formula  symmetry  system  theory  frequency of the most intense IR-active phonon from 150 to 450 cm⁻¹ [cm⁻¹]  IR intensity of the strongest mode between 150 and 450 cm⁻¹ [km/mol per formula unit]  summed intensity of all IR-active modes within 150–450 cm⁻¹ per unit volume [km/mol per Å³]  IR intensity ratio I$_{max}$(150–450 cm⁻¹)/I$_{total}$(full spectrum) [%]  maximum zone-center phonon frequency without the nonanalytic correction [cm⁻¹]
Ag$_{2}$GaAlTe$_{4}$  I-4  window: 150 450  r²SCAN  300  528  4.93  39  300